Simulation summary

Calculations on rhombohedral In$_7$N$_3$Sb$_4$ (No. 146) (external pressure of 6 GPa) with DFT (PBEsol) yield a volume of 22.5 Å³ per atom.
With PET-OMat-S (machine-learned potential), we obtain for AgInGeS4 (I-4, no. 82) a volume of 25.6 Å³ per atom.
Calculations on orthorhombic Cr$_3$Co$_6$In$_2$Ga (No. 71) with r2SCAN meta-GGA yield an energy of formation of 0.13 eV per atom.
Calculations on cubic NbAlCo$_4$ (No. 216) with DFT (PBEsol) yield a density of 8.357 g/cm³, a mean distance to the nearest neighbour of 2.440 Å, a lattice constant a of 6.563 Å and a mean distance from the Al site to its 16 nearest neighbours of 2.749 Å.